bare Mo(110) surface, ordered monolayer of the sulfonic acid C18H38O3S (R-SO3H → RSO3* + ½ H2, R = octadecyl), surface density 4.09 molecules per nm², 2 in each cell; r2SCAN+rVV10 on rev-vdW-DF2 geometries (remark: not checked against measurements); reaction energy per molecule relative to the uncoated surface and gas-phase molecules (negative = favorable) -4.15 eV; φ (uncoated substrate) 4.77 eV